DFT results

With DFT-PBEsol, we obtain for V$_{\mathrm{Ir}}^{0}$ (next to 8 Ir and 5 Si) in Ir$_{3}$CoSi$_{2}$ (Pmc2$_{1}$, No. 26) (pure-element reservoirs, 24-atom supercell) a defect formation enthalpy ΔH$_{f}$ of 1.05 eV.
With MACE-MPA-0 (machine-learned potential), we obtain for RuCo$_{2}$Rh$_{6}$ (Immm, No. 71) an average volume per atom of 13.6 Å³ per atom.
With DFT (r2SCAN), we obtain for a (1 0 0)-oriented surface of PdNiAu$_{6}$ (I4/mmm, No. 139) (10.1 Å thick film) a workfunction of 5.20 eV.
Calculations on TlLi2AsSe2S2 (Fmm2) with hybrid DFT (HSE06) yield a ΔH$_{f}$ of -0.69 eV atom⁻¹.